First-principles data

| crystal | symmetry | system | theory | result |
|---|---|---|---|---|
| MgCdO2 | No. 166 | - | HSEsol | static dielectric constant ε_0 14.1 |
| Sr3Zr2O7 | No. 139 | - | r2SCAN | mass per unit volume 5.16 g cm⁻³; energy above the lowest-energy combination of other phases 37 meV per atom; atomization energy per atom 6.51 eV/atom |
| CaPd2Si | No. 62 | - | r2SCAN | volume per atom 17.6 Å^3/atom |
| SrIn5O8 | F-43m | (100) surface | r2SCAN | electron work function 4.02 eV |
| In6ReO12 | No. 148 | - | Meep, on r2SCAN with the gap of HSE06 | WGP extinction ratio at 248 nm 20.0 dB; optical transmission through the wire-grid polarizer (WGP) at 248 nm 48 % |
| Gd3GaS6 | Cmc21 | - | HSE06 | calculated smallest valence-to-conduction band separation at the same k-point 3.08 eV; calculated electronic band gap E_g with SOC included 3.02 eV |
| double perovskite Sr2ZnWO6 | No. 14 | (010) slab | r2SCAN | IP 6.18 eV |
| Rh5Cu | No. 123 | - | r2SCAN, for the best-conducting or the mean polarisation | lowest plasmon energy ħω_p (highest-conductivity or averaged polarization) 9.12 eV |